{"formula": "F at the Σ5 (001) twist grain boundary in fcc Rh", "case": "one solute atom per 0.72 nm²", "xc": "r²SCAN", "remark": "this method missed its lab check", "segregation energy from a substitutional site in bulk Rh (negative if bound) (most stable site) [eV]": -1.37}